Calculated properties

BuNH2 adsorbed on bare TiN(100), undissociated, 0.86 molecules/nm² by vdW-DF2 => min. d(N–Ti), adsorbate N to surface Ti 2.38 Å